Simulation summary

Ce₂LiBr₆ (space group C2/m, No. 12)
functional: r2SCAN+rVV10
magnetization M: 0.33 μB/atom

Cd₂HgSeS₂ (space group Cmc2₁, No. 36), vanadium-on-Cd substitution
functional: r2SCAN+rVV10 with HSE06 band edges
remark: further charges may be stable
0–0 transition energy for electron capture starting from charge state +2: 1.12 eV
relaxation energy for electron capture in charge state +2: 0.35 eV
average phonon energy for electron capture in charge state +2: 34 meV
classical electron capture barrier ΔEb (initial charge +2): 0.41 eV
emission peak energy for radiative electron capture in charge state +2: 0.77 eV
full width at half maximum of the emission band at 300 K for electron capture at charge +2: 0.34 eV